We ran PBE on ZnPb3Se4 in R-3m, No. 166 (using the Pb3ZnS4 cell parameters) and found that its mean distance to the nearest neighbour is 2.857 Å and its mean distance from the Se site to its 6 nearest neighbours is 2.899 Å.

When NiFeMn in Cm, No. 8 (+1.5% strain along [010], no Poisson relaxation) is calculated with PBE, the mean distance to the nearest neighbour is 2.457 Å, the shortest distance from Fe to its first shell of neighbours is 2.442 Å and the longest distance from Fe to its first shell of neighbours is 2.543 Å.